DFT results

| crystal | space group | theory | computed VBM–CBM gap [eV] |
|---|---|---|---|
| Al₂Ir | Fm-3m | DFT-LDA | 0.00 |